First-principles data

fourfold-coordinated vacancy adjacent to one Al dopant in polar HfO2 at Δμ(O) = −3 eV / HSE06 hybrid DFT (remark: Fermi level 2 eV below the conduction edge) / ΔEf 4.00 eV